compound; symmetry; system; method; remark; result
Cu2ZnSnSeTe3; Cm; +2% biaxial strain in the (001) plane; r²SCAN; -; "density of states within about 0.2 eV of the Fermi level 0.057 states/eV per atom; energy relative to the unstrained cell 4.318 meV/atom; mean in-plane stress, positive in tension 1.240 GPa"
Ca10CuAg; I4/mmm; -; PET-OMat-S (machine-learned potential); -; volume 35.8 Å³/atom
LaGa3Al2; P-3m1; -; HSE; -; density of states within about 0.2 eV of the Fermi level 0.256 states/eV per atom
ordered CdS0.6Se0.2Te0.2; R3m; -; r2SCAN+D3(BJ)-ATM; doubtful: the gap is so narrow that the bands may be inverted; electron effective mass 0.11 m_e
Cd4Zn2Se2Te3S; P1; +2% biaxial strain in the (100) plane; HSE; -; theoretical band gap 1.59 eV
Ta2Hf5; I4/mmm; -; GGA-PBEsol; -; formation energy 0.10 eV/atom
HfGaSe; P4/nmm; -; HSE; without LO-TO splitting; highest zone-center phonon 223 cm-1
Al3AsSb2; P3m1; -1.6% biaxial strain in the (0001) plane; GGA-PBEsol; -; volume 26.5 Å³/atom
MgTl2Se4; R-3m; on the lattice of MgIn2Se4; rVV10; without LO-TO splitting; highest zone-center phonon 238 cm-1
AgAl3Sb2Te2; P-4m2; -; PET-MAD-S 1.6 (machine-learned potential); -; "elastic constant C44 28.08 GPa; Poisson's ratio (Hill average) 0.305; longitudinal speed of sound in a polycrystal 4.007 km/s; transverse speed of sound in a polycrystal 2.123 km/s; elastic Debye temperature 226.9 K"
defect chalcopyrite MgGa2Se4; -; -; WC; -; electron effective mass 0.16 m_e
HgZn2S3; R3m; -; LDA; -; "hole mass (harmonic mean over directions) 0.330 m_e; shear modulus (Hill average) 24.87 GPa; Young's modulus (Hill average) 67.07 GPa; elastic constant C11 104.8 GPa; elastic constant C12 55.54 GPa"
KLi2SbSe2S2; Fmm2; -; mBEEF; -; volume 26.2 Å³/atom
Ca3Zn3S5Se; P3m1; -; GGA-PBEsol; -; "lowest optical phonon at the zone centre (negative if imaginary) -29.52 cm⁻¹; mean electronic relative permittivity 5.135; long-wavelength refractive index (mean over directions) 2.266; birefringence (extraordinary less ordinary index) -0.122"
SBr; Aea2; -; HSE06+D3; -; theoretical smallest direct gap 3.536 eV
Ag3AuSn2; P-3m1; -; AM05; -; formation energy 0.02 eV/atom
Nb5WC3N3; P3m1; -; GGA-PBEsol; -; "density of states within about 0.4 eV of the Fermi level 0.356 states/eV per atom; shear modulus (Hill average) 191.2 GPa; Young's modulus (Hill average) 482.4 GPa; elastic constant C11 616.6 GPa; elastic constant C12 207.2 GPa; elastic constant C13 178.5 GPa"
ZnGa6SnN8; P-42m; -; GGA-PBEsol; -; "elastic constant C33 238.3 GPa; elastic constant C44 131.4 GPa; Poisson's ratio (Hill average) 0.278; longitudinal speed of sound in a polycrystal 6.917 km/s; transverse speed of sound in a polycrystal 3.836 km/s; elastic Debye temperature 557.3 K"
YScIn2N4; I-4m2; +3% biaxial strain in the (001) plane; HSE; -; theoretical smallest direct gap 2.425 eV
YInSc2Te2; P4mm; +1.6% biaxial strain in the (001) plane, other dimensions held; r²SCAN; -; "mean distance to the nearest neighbour 3.060 Å; shortest distance from In to its first shell of neighbours 3.273 Å; longest distance from In to its first shell of neighbours 4.034 Å"
ordered Al0.6Ga0.4As; Imm2; -; HSE; -; formation energy -0.56 eV/atom
MgZnSe2; Pmn21; -; HSE; doubtful: it includes the strain energy of another functional's geometry; energy of mixing from MgSe and ZnSe in the P42/mnm structure 11.96 meV/atom
MgZn2S3; I-4m2; at 1 GPa; r²SCAN; -; theoretical smallest direct gap 3.125 eV
Zr2TiS3H3I3; Cm; -; r2SCAN+D3(BJ); -; lowest optical phonon at the zone centre (negative if imaginary) 102.3 cm⁻¹